First-principles data

According to PBEsol, In$_4$SbPAs$_2$ in Pm has an energy of mixing from In2PAs and In2SbAs in the R3m structure of 13.30 meV/atom.